tantalum disulfide, two-dimensional (2D) nanosheet
functional: LDA
work function φ: 6.17 eV

HfSeTe, two-dimensional (2D) nanosheet
functional: PBE+D3(BJ)
work function φ: 4.75 eV

FeI2, sheet, two layers, parallel, I over a deeper I
functional: rev-vdW-DF2
work function φ: 5.15 eV

boron antimonide, two-dimensional (2D) nanosheet, two layers, turned 180°, Sb over a hollow
functional: rev-vdW-DF2
work function φ: 4.89 eV

GeBi2SeTe3, two-dimensional (2D) nanosheet, two layers, parallel, Se over Bi
functional: HSE03
remark: doubtful: the step to a band edge, which was taken from another method's bands, may not hold here
work function φ: 4.10 eV

cobalt ditelluride, two-dimensional (2D) nanosheet, two layers, parallel, Te over a deeper Te
functional: rev-vdW-DF2
work function φ: 5.04 eV

tantalum diselenide, two-dimensional (2D) nanosheet
functional: MS2
work function φ: 5.51 eV

titanium diselenide, two-dimensional (2D) nanosheet, two layers, parallel, Se over Se
functional: rev-vdW-DF2
work function φ: 5.52 eV

SnSeTe, two-dimensional (2D) nanosheet, two layers, parallel, Te over Te
functional: r²SCAN+D3(BJ)
remark: doubtful
work function φ: 5.57 eV

NbS2, sheet, two layers, parallel, S over Nb
functional: rVV10
work function φ: 5.49 eV

VS2, sheet, two layers, turned 180°, S over a hollow
functional: GGA-PBEsol
work function φ: 6.12 eV

PtTe, two-dimensional (2D) nanosheet, two layers, parallel, Te over Te
functional: WC
work function φ: 4.63 eV

ZrTe2, sheet, two layers, parallel, Te over a deeper Te
functional: GGA-PBE
work function φ: 4.80 eV

ZrSeTe, sheet, two layers, turned 180°, Se over Zr
functional: GGA-PBEsol
remark: doubtful
work function φ: 4.98 eV

VSSe, two-dimensional (2D) nanosheet, two layers, parallel, Se over S
functional: PBE+D3(BJ)
remark: doubtful
work function φ: 5.48 eV

ordered PtSe0.5Te0.5, two-dimensional (2D) nanosheet, two layers, turned 180°, Se over Pt
functional: PBE+D3(BJ)
remark: doubtful
work function φ: 4.56 eV